r2SCAN gives an O atom (neighbours Ga at 1.82 Å (which has 4 O), Ga at 1.85 Å (4 O), Ga at 2.01 Å (4 O); 2.6 Å from the defect) at interstitial H (charge -1; as H on metal; nearest metals Ga at 1.6 Å, In at 2.7 Å, Ga at 2.7 Å, Ga at 2.9 Å and Zn at 2.9 Å) in low-density a-InGaZnO₄ (ρ = 5.24 g/cm³) (remark: such values missed their lab check; a learned potential made the glass; usually not the lowest form at this charge) a quadrupole coupling C_Q of ¹⁷O of 5.12 MHz and a field-gradient asymmetry η of 0.72.